Simulation summary

Calculations on initially bare Rh(111), after adsorbing 24.1 O per nm² (0.75 nm² cell) with r²SCAN+rVV10 (remark: a rebuilt layer, which a real surface needn't reach; r2SCAN+rVV10's magnetism here may be an artefact) yield a mean atoms-in-molecules (AIM) charge by Bader partitioning for added O with Rh coordination number 3 of -0.84 e and an average O–Rh bond length of added O bonded to 3 Rh of 1.982 Å. Calculations on gaseous CrOBr3 (name: tribromooxochromium) with binary-encounter-Bethe (BEB) theory on G0W0 levels//ωB97X-D3(BJ) (remark: not checked against measurements) yield a total EI cross section (12 eV) of 0.563 Å², a total EI cross section (15 eV) of 3.10 Å², a total EI cross section (20 eV) of 7.27 Å², a total EI cross section (30 eV) of 12.4 Å², a total EI cross section (50 eV) of 16.3 Å² and a total EI cross section (70 eV) of 16.9 Å². With DD-PBE0 on HSE06 geometries, we obtain for antisite Ga on the As sublattice complexed with a B atom occupying a Ga lattice site in ZB GaAs (charge -1, spin 1/2, about Cs symmetry, nucleus: As with 4 Ga at 2.46 Å, 8.01 Å from the atom with the most spin, mean of 2 alike) (remark: rough, as it's sensitive to the k-mesh) a C$_Q$(⁷⁵As) of -8.62 MHz. Calculations on an O atom (neighbours Ga at 1.82 Å (which has 4 O), In at 2.16 Å (5 O), In at 2.19 Å (6 O); 3.47 Å from the defect) at an O vacancy with one H 2.3 Å away (charge +1; as H on metal; the missing O was bonded to 1 In, 1 Ga and 1 Zn; the metals nearest to the vacant site are In at 2.1 Å, Zn at 2.4 Å, Ga at 3.3 Å, In at 3.5 Å and Zn at 3.7 Å) in amorphous InGaZnO4 of low density (5.24 g/cm³) with r²SCAN ΔSCF (remark: not checked against measurements; a learned potential made the glass; includes a lasting rearrangement of the glass; without the cell's charged background, about 0.2 eV higher per unit of positive charge) yield an E$_B$(O 1s) − ⟨E$_B$(O 1s, defect-free film)⟩ of -0.35 eV. With r²SCAN, we obtain for Ni segregated to the coincidence interface between Mo(110) and Ti(0001) (substitution at the Mo site under greatest compression, one solute per 1.05 nm², 15:14 surface-cell ratio, relative rotation 0.4°, Ti under 1.4% and -0.6% strain) (remark: not checked against measurements; an idealized interface, with no sites tried inside the Ti; the partner has distorted; may depend strongly on the coverage) a segregation energy ΔE$_{seg}$ from a bulk Mo substitutional site (negative if bound) of 0.08 eV. With r²SCAN, we obtain for a F interstitial complexed with a Ba atom occupying a Hf lattice site in monoclinic HfO$_2$ (charge-state-specific ground-state geometry) (remark: not checked against measurements) a lowest principal value of the force dipole tensor at defect charge q = -1, Fermi level at the top of the valence band (positive when it dilates the crystal) of 15.0 eV, a P$_2$ (principal elastic dipole components ordered P$_1$ ≤ P$_2$ ≤ P$_3$, positive = expansive), q = -1, E$_F$ = E$_{VBM}$ of 28.5 eV and a largest principal value of the elastic dipole tensor in charge state -1 with the Fermi level at the VBM (positive for lattice expansion) of 40.5 eV. With r²SCAN+rVV10, we obtain for a neutral O atom on As's site in clean GaAs(111)A-2×2 (1.66 nm² cell) a q$_{Bader}$(O), sixth atomic layer of -1.30 e. Calculations on the addition reaction VOCl$_3$ + Si$_2$H$_6$ → V(SiH$_3$O)(SiH$_3$)Cl$_3$ in the gas phase with PBE0-D3(BJ)//ωB97X-D3(BJ) (remark: not checked against measurements; a species has a lower, rearranged form) yield a ΔH of reaction at 298 K of -22.8 kJ/mol. Calculations on Al(CH3)3F adsorbed on Al-terminated D023-ZrAl3(110) with rev-vdW-DF2 yield a minimum Al-Al bond length between adsorbate and surface of 3.17 Å, a shortest adsorbate-to-substrate C–Al bond distance of 2.23 Å, a shortest adsorbate-to-substrate F–Al bond distance of 1.84 Å, a longest Al–C bond in the adsorbed species of 2.12 Å and a d(Al–F) in the adsorbate of 1.83 Å. Calculations on an O atom (bonded to 4 Zn; 3.27 Å from the defect) at interstitial H (charge -1; as a hydroxyl; nearest metals Zn at 2.4 Å, Zn at 2.5 Å, Zn at 2.5 Å, Zn at 2.5 Å and In at 3.1 Å) in amorphous ternary oxide containing indium and zinc in a mole ratio of 1 to 2 with r²SCAN (remark: such values missed their lab check; a learned potential made the glass; it may ionize in a larger cell; metals trap two of the electrons, and in HSE06 such forms are almost never as stable as charge +1; includes a lasting rearrangement of the glass) yield a ¹⁷O QCC (C_Q) of -2.11 MHz and a η$_Q$ of 0.41. With LAK on r²SCAN geometries, we obtain for an O atom (bonded to 3 In and 1 Zn at 1.97 to 2.28 Å) in amorphous ternary oxide containing indium and zinc in a mole ratio of 2 to 1 (pristine structure from quench run 8) (remark: such values missed their lab check; a learned potential made the glass) a ¹⁷O QCC (C_Q) of -1.98 MHz. With r²SCAN+rVV10, we obtain for an isolated Cr adatom at the B-type step (triangular microfacet) on Ag(111) an adatom energy at the step bottom relative to the terrace of -0.594 eV. With r²SCAN, we obtain for Mg-on-Hf substitutional defect near the amorphous HfO$_2$/amorphous SiO$_2$ heterointerface (a-SiO$_2$ side of interface 2, 0.2 Å in, bonded to 7 O, E$_F$ = E$_{VBM}$ of amorphous HfO$_2$, against elemental hcp Mg and hcp Hf) (remark: one site in one model; not converged with the cell's size; not checked against measurements) a defect formation energy in charge state -2 of 7.22 eV. Calculations on one Kr atom in amorphous Zr$_2$Al$_2$O$_7$ network (at one supercell's bottleneck, with a closest Kr–O contact of 2.59 Å and its centre 0.89 Å from the nearest atom of the empty host) with rev-vdW-DF2 on r²SCAN+rVV10 geometries (remark: not checked against measurements; a learned potential made the glass; bonds of the glass change; the gas only turns or shifts at the saddle; a lower path may be missing) yield an activation energy of permeability (peak of the lowest-barrier path across the glass, gas-phase reference) of 6.56 eV and an energy barrier for diffusion along the easiest path through the glass (highest point minus lowest-energy site) of 2.86 eV. With r²SCAN, we obtain for rock salt AlN with In on 8.33% of the cation sites and Y on 8.33% of the cation sites (stress-free, one quasi-random Al40In4Y4N48 cell) (remark: not checked against measurements) an a lattice parameter of 4.199 Å. With harmonic transition-state theory on optB88-vdW//rev-vdW-DF2, we obtain for MoOBr* → MoBr* + O* on the Mo/N-terminated β-Mo$_2$N(001) surface (remark: the same calculation in rev-vdW-DF2 missed its lab check on barriers) a 200 °C forward rate constant, log10(k/s⁻¹) of -4.7, a 300 °C forward rate constant, log10(k/s⁻¹) of -1.6, a 400 °C forward rate constant, log10(k/s⁻¹) of 0.6 and a log10 of the reverse rate coefficient in s⁻¹ per surface site at 300 °C, for unit coverages of the reacting species of 8.5. With r²SCAN, we obtain for Al on La's site next to a vacancy of O in hexagonal La2O3 (space group P-3m1) (charge 0, on the O site with 4 La at 2.37 to 2.45 Å) (remark: such values missed their lab check) an O 1s initial-state CLS (binding-energy scale, perfect-crystal reference) of one atom at a distance of 2.2 Å from the defect centre of 0.21 eV, an initial-state chemical shift of the O 1s binding energy with respect to the defect-free host, averaged over 2 atoms located 2.6 Å from the center of the defect of 0.06 eV, an initial-state O 1s core-level binding energy shift relative to the pristine crystal, averaged over 2 atoms at 3.3 Å from the defect center (lower value of 2 inequivalent site types at that distance) of -0.32 eV, an average initial-state O 1s core-level shift (CLS, binding-energy scale) from pristine bulk for 2 atoms in the shell 3.3 Å from the defect center, higher in value of the shell's 2 environments of 0.10 eV, an O 1s initial-state CLS (binding-energy scale, perfect-crystal reference) of one atom at a distance of 3.8 Å from the defect centre of 0.12 eV and an O 1s initial-state CLS (binding-energy scale, perfect-crystal reference) of one atom at a distance of 4.4 Å from the defect centre of -0.31 eV. Calculations on the etch step (*Ge)SiH2F → *GeF + SiH2(g) (SiH2 leaving) on Ge(111), with one H on each top Ge atom (1.25 nm² cell) with r²SCAN+rVV10 (remark: its k-points omit Γ, so the gap may be too wide; other bonds change too) yield a calculated band gap E$_g$ of the thin slab after reaction (surface states included, any gas-phase product removed) of 1.48 eV. With r²SCAN + one-dimensional multiphonon theory with HSE06 coupling, we obtain for a Zn monovacancy complexed with a N atom occupying an O lattice site in wurtzite ZnO (total magnetic moment 2 μB for q = -1 and 1 μB for q = -2) (remark: one charge is never the lowest (negative U); such values missed their lab check badly, and real capture can be far faster) a direct NMP electron capture cross section, 300 K, charge state -1 of 1.3e-18 cm². Calculations on H$_3$O⁺-assisted hydrolysis of Si(OSiH$_3$)(CH$_3$)$_2$–OSiH$_3$ (a cluster mimicking low-k organosilica) at the Si–O bond in water (3 extra explicit H2O, [etchant] = 1 M, associative alternative to the lowest pathway found) with PBE0-D3(BJ)/SMD//B3LYP-D4 (remark: this method missed its lab check; probably too high, as the hydronium must stay beside the bond) yield an effective activation Gibbs energy at 25 °C (maximum rise above the lowest preceding minimum, reactants included) of 94.1 kJ/mol. With HSE06 (partly with r²SCAN force constants) + T-matrix and Boltzmann transport, we obtain for an As atom occupying a N lattice site in wurtzite InN (space group P6$_3$mc) (defect conc. 1E20/cm³, charge 0) (remark: the same calculation in r2SCAN missed its lab check) an average phonon-defect relaxation rate 1/τ at 0.5 THz, force-constant change only of 0.012 ns⁻¹, an average phonon-defect relaxation rate 1/τ at 1 THz, force-constant change only of 0.28 ns⁻¹, an average phonon-defect relaxation rate 1/τ at 1.5 THz, force-constant change only of 2.9 ns⁻¹, an average phonon-defect relaxation rate 1/τ at 2 THz, force-constant change only of 33 ns⁻¹, an average phonon-defect relaxation rate 1/τ at 3 THz, force-constant change only of 54 ns⁻¹ and an average phonon-defect relaxation rate 1/τ at 4 THz, force-constant change only of 45 ns⁻¹. Calculations on the reactant complex of the gas-phase ligand exchange Mo(N(CH3)2)4 + SiH2I2 → Mo(N(CH3)2)3I + SiH2IN(CH3)2 (spin singlet) with r²SCAN-D4//ωB97X-D3(BJ) (ωB97X-V for some structures) (remark: not checked against measurements) yield an enthalpy change from the free reactants at 298 K of -41.8 kJ/mol. Calculations on the band of the bend of OH bonded to Si (4 modes per cell) at the reacting site after the step O-H* + SiMe3(NMe2) → O-SiMe3* + HNMe2 on OH-modified Si(111) with one Si–OH bond at every surface Si atom (cell covering 1.2 square nanometres) with GGA-PBEsol (remark: not checked against measurements; an idealized termination; the product may have lower forms; rough, from few k-points) yield a total in-plane IR intensity per cell (both components added) of 380 km/mol. With r²SCAN-D4/SMD//B3LYP-D4, we obtain for Sc-N bond breaking by HF$_2$⁻(aq) in ScN modeled as a ScF$_2$(H$_2$O)-NHSc(OH)$_2$(H$_2$O) cluster (microsolvated by 3 extra waters, 1 mol/L etchant, metal binds the entering ligand first) (remark: this method missed its lab check; the metal has fewer neighbors than in many solids, so may react far more easily than its film; the metal may hold too few waters; ωB97M-V's barriers on metals are below measured ones; forms with a further bridge, which can be much lower, were left out) an effective activation Gibbs energy at 25 °C (maximum rise above the lowest preceding minimum, reactants included) of 33.2 kJ/mol and a log10 of the pseudo-first-order Eyring rate constant per bond in s⁻¹ at 25 °C and 1 mol/L etchant of 7.0. Calculations on the etch step (*O)2SiF2 + H(g) → (*O)SiF2• + *OH (H• breaking the Si-O back bond, from the O side) on amorphous SiO$_2$ with a surface F coverage of 4.1 nm⁻² (1.45 nm² cell, site where one silicon atom initially has bonds of 1.56 and 1.58 Å to fluorine and 1.60 and 1.61 Å to oxygen and loses the 1.61 Å bond) with r²SCAN+rVV10 (remark: not checked against measurements; one patch of a glass that a learned potential made; one site of one small amorphous model; other bonds change too; the surface is metastable, as it has a lower form) yield an energy of reaction (infinitely separated reactants to product) of 0.51 eV. With HSE06 on r²SCAN geometries, we obtain for a Ga atom (bonded to 4 O; 3.29 Å from the defect) (the higher in coupling of 2 such) at interstitial H (charge -1; as H on metal; nearest metals Ga at 1.6 Å, Ga at 1.8 Å, Ga at 3.3 Å, Ga at 3.3 Å and Ga at 3.4 Å) in amorphous form of Ga$_2$O$_3$ (remark: such values missed their lab check; a learned potential made the glass; usually not the lowest form at this charge; the sign means little, as η is near 1) a NQCC C_Q for Ga-71 of 27.9 MHz. With r²SCAN ΔSCF on HSE06 geometries, we obtain for an added N atom (bonded to 1 O at 1.54 Å, 1 Al at 1.89 Å, 1 Ga at 2.04 Å and 1 In at 2.25 Å; 0.1 Å into the amorphous In3GaZn2O8 from the interface) at an O vacancy with added N (charge +1; 0.1 Å into the amorphous In3GaZn2O8 from the interface) in a stack of bilayer of a-Al$_2$O$_3$ on top of a-In$_3$GaZn$_2$O$_8$ (remark: atoms' shifts narrowly missed their lab check; one small model of the interface; a final state kept from drawing electrons into an empty level) a N 1s core-level binding energy referenced to the a-In$_3$GaZn$_2$O$_8$ VBM (calibrated against one experimental line) of 397.76 eV. Calculations on wurtzite ZnO doped with Zr (4.17% of cation sites), charge-compensated by cation vacancies (4.17% of cation sites) (zero pressure, one Zn$_{44}$Zr$_2$O$_{48}$ SQS) with LDA (remark: the same calculation in HSE06 missed its lab check) yield a calculated band gap (counting any defect levels) of 0.7 eV. Calculations on Cr migration by the vacancy mechanism in NiSi2 (space group Fm-3m) (on Ni's site, paired with a vacancy of Ni) with PBEsol on r²SCAN geometries (remark: the same calculation in r2SCAN missed its lab check) yield an E$_a$ for diffusion at constant c$_v$ of 3.73 eV. With DD-RSH-CAM, we obtain for a Ta atom occupying a Si lattice site in zircon-type ZrSiO$_4$ (remark: spin-orbit coupling matters here, and is left out; less sure for a partly filled d or f shell; the carriers may be the host's own; a charge may not be stable; this method missed its lab check) a transition level ε(3-/0) measured from the VBM of 7.11 eV and a transition level ε(3-/0) measured down from the CBM of 0.89 eV. Calculations on a Zn atom (bonded to 4 O; 3.55 Å from the defect) at an O vacancy holding one H (charge +1; as H on metal; the missing O was bonded to 1 Ga and 2 Zn; nearest metals Ga at 1.7 Å, Zn at 2.0 Å, Zn at 2.1 Å, Ga at 3.0 Å and Zn at 3.4 Å) in amorphous ternary oxide containing gallium and zinc in a mole ratio of 1 to 2 with r²SCAN (remark: such values missed their lab check; a learned potential made the glass) yield an electric quadrupole interaction constant C_Q(⁶⁷Zn) of 19.2 MHz and a η$_Q$ of 0.79. Calculations on a bilayer of HfSSe (Se-Hf-S from the bottom) on ZrS2 in AbC AcB stacking (sites lettered from the bottom, anions in capitals, strained to a common lattice) with rev-vdW-DF2 (remark: not checked against measurements; sensitive to the choice of valence shells) yield a d$_{int}$ (distance between the layers' facing atomic planes) of 3.043 Å.